Zr₂LiS₃ (P6₃/mmc, hexagonal) | r²SCAN | crystallographic density D_x: 4.48 g/cm3 | signed distance to the hull of all other phases (positive above): 68 meV per atom | cohesive energy (E_coh): 5.36 eV per atom | electronic density of states at the Fermi level N(E_F): 0.40 per eV per atom
GeTaWS₇ (P1, triclinic) | r²SCAN+rVV10 | crystallographic density D_x: 4.90 g/cm3 | signed distance to the hull of all other phases (positive above): 71 meV per atom | cohesive energy (E_coh): 4.94 eV per atom | electronic density of states at the Fermi level N(E_F): 0.20 per eV per atom
Mg2BiI (I-42d) | r²SCAN+rVV10 | crystallographic density D_x: 4.34 g/cm3 | signed distance to the hull of all other phases (positive above): 156 meV per atom | cohesive energy (E_coh): 2.40 eV per atom
Sr₂P (I4/mmm, tetragonal) | r²SCAN | crystallographic density D_x: 3.68 g/cm3 | cohesive energy (E_coh): 3.28 eV per atom | electronic density of states at the Fermi level N(E_F): 0.252 per eV per atom
Ni5P4 (P3m1) | r²SCAN | crystallographic density D_x: 5.99 g/cm3 | signed distance to the hull of all other phases (positive above): 160 meV per atom | cohesive energy (E_coh): 4.43 eV per atom | electronic density of states at the Fermi level N(E_F): 0.45 per eV per atom
SrLa2CuO5 (C2/m) | r²SCAN | crystallographic density D_x: 5.94 g/cm3 | signed distance to the hull of all other phases (positive above): 90 meV per atom | cohesive energy (E_coh): 5.91 eV per atom
TaSe (C2/m, monoclinic) | r²SCAN+rVV10 | crystallographic density D_x: 11.33 g/cm3 | signed distance to the hull of all other phases (positive above): 98 meV per atom | cohesive energy (E_coh): 6.17 eV per atom | electronic density of states at the Fermi level N(E_F): 0.39 per eV per atom
Bi₃W (Cmce, orthorhombic) | r²SCAN+rVV10 | crystallographic density D_x: 11.48 g/cm3 | signed distance to the hull of all other phases (positive above): 76 meV per atom | cohesive energy (E_coh): 3.93 eV per atom | electronic density of states at the Fermi level N(E_F): 0.20 per eV per atom
LaGa2P3 (Pm), no spin | r²SCAN+rVV10 | crystallographic density D_x: 4.55 g/cm3 | cohesive energy (E_coh): 4.38 eV per atom | electronic density of states at the Fermi level N(E_F): 0.063 per eV per atom
InSbTe (R3̄m, rhombohedral) | r²SCAN+rVV10 | crystallographic density D_x: 5.84 g/cm3 | signed distance to the hull of all other phases (positive above): 34 meV per atom | cohesive energy (E_coh): 2.91 eV per atom | electronic density of states at the Fermi level N(E_F): 0.05 per eV per atom
ordered ZnSe₀.₅S₀.₅ (Pca2₁, orthorhombic) | r²SCAN+rVV10 | crystallographic density D_x: 4.82 g/cm3 | signed distance to the hull of all other phases (positive above): 7 meV per atom | cohesive energy (E_coh): 3.18 eV per atom
WAlAuO₆ (Pc, monoclinic) | r²SCAN | crystallographic density D_x: 8.49 g/cm3 | signed distance to the hull of all other phases (positive above): 119 meV per atom | cohesive energy (E_coh): 5.43 eV per atom
calciborite (calcium metaborate) (Pccn, orthorhombic) | r²SCAN | crystallographic density D_x: 2.88 g/cm3 | signed distance to the hull of all other phases (positive above): -10 meV per atom | cohesive energy (E_coh): 6.62 eV per atom; vs observed: density = 2.88 g/cm³ (calciborite)
Sn₂CoO₆ (P4₂/mnm, tetragonal) | r²SCAN+U+rVV10 | crystallographic density D_x: 6.68 g/cm3 | signed distance to the hull of all other phases (positive above): 116 meV per atom
Eu3Dy2Si3 (Fmm2) | r²SCAN | crystallographic density D_x: 6.85 g/cm3 | signed distance to the hull of all other phases (positive above): 35 meV per atom | electronic density of states at the Fermi level N(E_F): 0.55 per eV per atom
Al₄Cu₃Mn (R3̄m, rhombohedral) | r²SCAN | crystallographic density D_x: 4.84 g/cm3 | signed distance to the hull of all other phases (positive above): 89 meV per atom | cohesive energy (E_coh): 3.83 eV per atom | electronic density of states at the Fermi level N(E_F): 0.27 per eV per atom